Computed values

r²SCAN predicts that CsLi17Nb18O36 [P-3] has a net spin moment of 0.00 Bohr magnetons per atom.
r2SCAN+rVV10 gives CsSi17P3 [Pmmn] a net spin moment of 0.00 Bohr magnetons per atom.
r2SCAN+rVV10 predicts that CsRu2Sb2 (cesium ruthenium antimonide) [I4/mmm, no. 139] has a net spin moment of 0.00 Bohr magnetons per atom.
r²SCAN gives Bi2Pt2O7 (bismuth platinum oxide) [Fd-3m, no. 227] a net spin moment of 0.00 Bohr magnetons per atom.